## low-density amorphous InGaZnO4 (4.75 g/cm³), H atom (of a hydroxyl; nearest O at 0.977 and 1.93 Å; its O has Zn at 2.00 Å (which has 4 O), Ga at 2.17 Å (5 O), In at 2.17 Å (5 O)) at interstitial H (charge -1; as a hydroxyl; nearest metals Zn at 2.3 Å, In at 2.6 Å, In at 2.7 Å, In at 2.8 Å and Ga at 2.9 Å)
HSE06 on r2SCAN geometries results
remark: such values missed their lab check, which had only other elements; a learned potential made the glass; metals trap two of the electrons, and in HSE06 such forms are almost never as stable as charge +1; includes a lasting rearrangement of the glass
quadrupole coupling C_Q of ²H: 0.256 MHz
field-gradient asymmetry η: 0.04